Calculated properties

According to transition-state theory on optB88-vdW//r²SCAN+rVV10, the reaction AlMe3 → AlMe2* + Me* (AlMe3 = trimethylaluminium) at a full inhibitor layer of bis(dimethylamino)dimethylsilane (bound by SiMe2(NMe2)2 → SiC4H12N* + C2H6N*; 1.3 per nm²), less one molecule per cell, on bare W(110) (1.48 nm² cell, gas at 10 Pa) (remark: not checked against measurements; from a constrained structure, not a true saddle; with estimated vibrations) has a log10 of the rate constant of the reaction from the adsorbed state in s⁻¹ (250 °C) of 9.9.

At the transition-state theory on HSE06-D3(BJ)//r²SCAN+rVV10 level, the reaction BCl3(g) → BCl2* + Cl* (dissociative adsorption) at two bonded surface atoms (bare Si and bare Si) on otherwise H-terminated Si(110) (surface supercell of 1.25 nm²) (remark: r2SCAN+rVV10 missed its lab check on barriers; a barrierless path may exist) shows a log10 of the rate constant of crossing the barrier in s⁻¹ (from the adsorbed state, 800 °C) of 11.9 and a log10 of the rate constant of crossing the barrier in s⁻¹ (from the adsorbed state, 1000 °C) of 11.9.

At the RPBE on rescaled r²SCAN geometries level, a free-standing [101̄0] NW (diameter 0.81 nm) of molybdenum monophosphide (P6̄m2) (Mo₁₀P₁₀ per period, 20 atoms in total) (remark: this method missed its lab check on elements' work functions; partly reconstructed from the ideal cut; counted from a Fermi level inside its gap) shows a work function of 4.45 eV.

According to ωB97M-V//ωB97X-D3(BJ), the gas-phase EI fragmentation TaF₄(NH₂) + e⁻ → [TaF₃(NH₂)]⁺ + F + 2e⁻ (remark: not checked against measurements) has a thermochemical threshold energy at 0 K of 13.02 eV.